amorphous InGaZnO4 of low density (5.53 g/cm³), O atom (bonded to 2 In and 2 Zn at 2.05 to 2.14 Å), defect-free, quenched sample 6
functional: LAK on r2SCAN geometries
remark: such values missed their lab check; a learned potential made the glass
C_Q(¹⁷O): -2.85 MHz